Calculated properties

crystal; space group; case; theory; remark; E_form [eV]
Al2Ga2P3Sb; C2, No. 5; neutral Sb-on-Al antisite, 32-atom cell, chemical potentials of the pure elements; DFT-PBEsol; -; 2.36
HfTiFe2Ir2Ga2; P-4m2; neutral Hf-on-Ti antisite, 32-atom cell, from the pure elements; DFT-PBEsol; -; 0.34
Hg2S4Se3Zn5; Cm, No. 8; neutral missing S atom (site 2 of 4), 42-atom cell, chemical potentials of the pure elements; N12; doubtful: it includes the strain energy of another functional's geometry; 3.70
Cl2O2Pb2Sr; C2/m, No. 12; neutral missing O atom, 28-atom cell, chemical potentials of the pure elements; DFT (LDA); doubtful: it includes the strain energy of another functional's geometry; 4.34
ScAl3N4; Amm2; neutral O interstitial, 64-atom cell, from the pure elements; DFT-PBEsol; doubtful: the cell isn't fully relaxed; -0.09
CsCuZrSe3; Cmcm; neutral Zr-on-Cu antisite, 36-atom cell, from the pure elements; DFT (r2SCAN); -; -0.22
MnO2; Fd-3m; neutral O vacancy, 24-atom cell, O-rich; DFT (LDA); "not the ground state; doubtful: it includes the strain energy of another functional's geometry"; 3.95
Cd6S2Se3Te; Pm, No. 6; neutral S-on-Se antisite (site 3 of 3), 24-atom cell, chemical potentials of the pure elements; SevenNet-0 (machine-learned potential); -; 0.02
AgAl2LiS4; I-42m, No. 121; neutral Al-on-Ag antisite, 40-atom cell, chemical potentials of the pure elements; hybrid DFT (HSE06); -; 2.19
LaTl2P2S7; C2/m; neutral Cu interstitial, 24-atom cell, from the pure elements; hybrid DFT (HSE06); doubtful: it includes the strain energy of another functional's geometry; 1.56
AgAl6Cu; Fm-3m, No. 225; neutral Cu-on-Al antisite, 32-atom cell, chemical potentials of the pure elements; MS-PBEl; doubtful: it includes the strain energy of another functional's geometry; -0.43
BrCsGeI2; P1, No. 1; neutral missing Ge atom, 30-atom cell, chemical potentials of the pure elements; hybrid DFT (HSE06); doubtful: it includes the strain energy of another functional's geometry; 1.20
Al9Mg5; R-3m, No. 166; neutral Al-on-Mg antisite (16-fold site), 56-atom simulation cell, Mg-rich chemical potentials; hybrid DFT (HSE06); doubtful: it includes the strain energy of another functional's geometry; 0.41
AgCu8In3; P3m1, No. 156; neutral missing In atom (next to 12 Cu and 4 In), 36-atom cell, chemical potentials of the pure elements; DFT-PBEsol; -; 1.21
ZrTa2Ir9; P4/mmm; neutral Ir vacancy (site 4 of 4), 24-atom cell, from the pure elements; DFT (r2SCAN); -; 3.12
W3MoS6Te2; P3m1; neutral Te vacancy (next to 3 W), 36-atom cell, from the pure elements; HSE06+D3(BJ); doubtful: it includes the strain energy of another functional's geometry; 2.29
BiLa3NP; P21/m, No. 11; neutral missing P atom, 24-atom cell, chemical potentials of the pure elements; hybrid DFT (HSE06); doubtful: it includes the strain energy of another functional's geometry; 3.90
Au4AlP10; R3m; neutral P vacancy (site 3 of 4), 30-atom cell, from the pure elements; DFT (r2SCAN); -; 1.29
Ta2MoRh9; P4/mmm; neutral Rh vacancy (site 2 of 4), 48-atom cell, from the pure elements; DFT (r2SCAN); -; 2.86
La3O6Y; P-6m2, No. 187; neutral Y-on-La antisite (site 2 of 3), 30-atom cell, chemical potentials of the pure elements; BEEF-vdW; doubtful: it includes the strain energy of another functional's geometry; -0.16
Cu4GaP10; R3m; neutral Cu vacancy (6-fold site), 30-atom cell, from the pure elements; hybrid DFT (HSE06); doubtful: it includes the strain energy of another functional's geometry; 1.94
InLa2Pd4Zn3; P-4m2, No. 115; neutral La interstitial, 30-atom cell, chemical potentials of the pure elements; r2SCAN+SOC; doubtful: the cell's symmetry or starting geometry may have kept it from a lower structure; 3.25
AlAu3Pd4; I4/mmm, No. 139; neutral missing Au atom (next to 4 Au and 8 Pd), 32-atom cell, chemical potentials of the pure elements; DFT (r2SCAN); -; 1.39
As4Ga2Sr3; C2/c, No. 15; neutral missing As atom (site 2 of 2), 36-atom cell, chemical potentials of the pure elements; PET-OMat-S (machine-learned potential); -; 2.04
Ge7Ru3; Im-3m, No. 229; neutral missing Ru atom, 40-atom simulation cell, Ge-rich chemical potentials; DFT-PBEsol; -; 0.90
HfSe2Te2Ti; P-3m1, No. 164; neutral Se-on-Te antisite, 54-atom cell, chemical potentials of the pure elements; DFT (LDA); doubtful: it includes the strain energy of another functional's geometry; -0.77
Co5Hf; F-43m, No. 216; neutral Co-on-Hf antisite, 24-atom simulation cell, Co-rich chemical potentials; DFT (LDA); doubtful: it includes the strain energy of another functional's geometry; 2.62
BiIn2SbTe6; Cm, No. 8; neutral Cu interstitial, 30-atom cell, chemical potentials of the pure elements; r2SCAN+D3(BJ); -; 0.61
CdSn7O8; Pmm2; neutral O vacancy (site 2 of 5), 32-atom cell, from the pure elements; vdW-DF-C09; doubtful: it includes the strain energy of another functional's geometry; 2.52
Ca4Mg; Cc, No. 9; neutral missing Mg atom, 30-atom simulation cell, Ca-rich chemical potentials; hybrid DFT (HSE06); doubtful: it includes the strain energy of another functional's geometry; 0.53
C6NbTi5; P-3m1, No. 164; neutral missing C atom (site 2 of 3), 48-atom cell, chemical potentials of the pure elements; DFT-PBEsol; -; 0.93
Mn5Si; P-62m, No. 189; neutral Si-on-Mn antisite (next to 10 Mn and 2 Si), 36-atom simulation cell, Mn-rich chemical potentials; DFT (r2SCAN); doubtful: the reference from which the result counts may be unsound; -2.53